Computed values

Sc5Ge3 (P63/mcm) by DFT-r2SCAN -> maximum phonon energy 38 meV